Simulation summary

DFT-LDA predicts that the Na-Mn-Bi compound NaMnBi (space group P4/nmm, No. 129) ((110) plane strained biaxially by -0.75%) has a calculated band gap of 0.31 eV.

GW (G₀W₀@PBE) predicts that Al4P3As (space group I-42m) (+1% biaxial strain in the (001) plane) (remark: doubtful: the step to a band edge, which was taken from another method's bands, may not hold here) has a calculated band gap of 2.14 eV.

DFT-LDA predicts that CdSnO2 (cadmium tin oxide) (space group P4/nmm, No. 129) (using the ZnSnO2 cell parameters) has a calculated band gap of 0.56 eV.

WC predicts that PbGeO2 (space group P4/nmm, No. 129) (using the SnGeO2 cell parameters) has a calculated band gap of 1.00 eV.

PBE0@PBE gives Na2H2SbCl (space group Pm) a calculated band gap of 1.86 eV.

PW91 predicts that the Ta-W compound TaW2 (space group I4/mmm, No. 139) has a calculated band gap of 0.00 eV.

DFT (PBE) gives BaCdAsF (space group P4/nmm, No. 129) (using the BaCdSbF cell parameters) a calculated band gap of 0.90 eV.

HSE06 hybrid DFT predicts that CaAl2HfO6 (calcium aluminum hafnium oxide) (space group R32, No. 155) (under 12 GPa pressure) has a calculated band gap of 5.65 eV.

DFT (PBEsol) predicts that ZnMn2Se4 (zinc manganese selenide) (space group Fd-3m, No. 227) ((001) plane strained biaxially by -0.5%) has a calculated band gap of 0.00 eV.

DFT (PBEsol) gives CsTlBr3 (cesium thallium bromide) (space group Fm-3m, No. 225) (using the CsTlCl3 cell parameters) a calculated band gap of 0.00 eV.

r2SCAN0 gives GeSi5 (space group C2/m, No. 12) a calculated band gap of 1.66 eV.

HSE06 hybrid DFT predicts that PbSc2TiO6 (lead scandium titanium oxide) (space group R32, No. 155) (under 6 GPa pressure) has a calculated band gap of 2.43 eV.

DFT (PBEsol) predicts that NbMoCo2Si2 (niobium molybdenum cobalt silicide) (space group Pmn2_1, No. 31) has a calculated band gap of 0.00 eV.

Experiment gives MoTe2 (P63/mmc) a band gap of 1.0 eV (indirect, bulk). rev-vdW-DF2 predicts that 1T-MoTe2 (space group P-3m1, No. 164) has a calculated band gap of 0.00 eV.

GLLB-SC gives Sr2PdO3 (space group Immm) (-1% uniaxial strain along [001]) a calculated band gap of 1.01 eV.

r2SCAN meta-GGA gives YGa2AlN4 (space group P-42m) a calculated band gap of 1.83 eV.